## ordered Ba1.5Sr0.5N2Cl (P1)
PBEsol results
bulk modulus: 44 GPa

## SrSnS2 (P2_1/m)
PET-OMAD-S (machine-learned potential) results
bulk modulus: 46 GPa

## Co3Ir3Ni2Si4 (I-42m)
HSE06 results
bulk modulus: 220 GPa

## RuNiAl2 (Fm-3m)
PBEsol results
bulk modulus: 196 GPa

## Sc6Sn2SiTe3 (C2/m)
PET-OMAD-S (machine-learned potential) results
bulk modulus: 66 GPa

## ZrVC (P2_1/m)
PET-OMat-S (machine-learned potential) results
remark: doubtful: the cell is unstable against strain in DFT
bulk modulus: 130 GPa

## Ca6Se4S (C2)
MACE-MPA-0+D3(BJ) (machine-learned potential) results
bulk modulus: 46 GPa

## TiTaNb6 (Amm2)
PBEsol results
bulk modulus: 175 GPa

## Sr4Cd (Pm-3m)
PET-OMat-S (machine-learned potential) results
bulk modulus: 13 GPa

## Ga4CO4 (Cmc2_1)
PBEsol results
bulk modulus: 116 GPa

## Ni2RhAl (P4/mmm)
PET-OMat-S (machine-learned potential) results
bulk modulus: 190 GPa

## ordered Ba0.5Sr0.5SnTe2 (P2/m)
PET-OMat-S (machine-learned potential) results
bulk modulus: 34 GPa